First-principles data

Sr$_{3}$Lu$_{4}$O$_{9}$ (R3, #146) was studied in DFT-HSE06, where its atomic volume equals 15.5 Å³/atom.